ordered Ba$_{0.5}$Sr$_{1.5}$Si$_3$ [No. 38] | r²SCAN | mean bond length at the Ba site for 7-fold coordination: 3.404 angstrom